compound & space group & system & method & remark & ω$_{max}$(Γ) [cm⁻¹] \\
\hline
B$_{4}$CaNb & P6/mmm, No. 191 & - & PET-OMat-S (machine-learned potential) & without LO-TO splitting & 750 \\
ZnCl2 & - & sheet & PET-OMAD-S (machine-learned potential) & without LO-TO splitting & 268 \\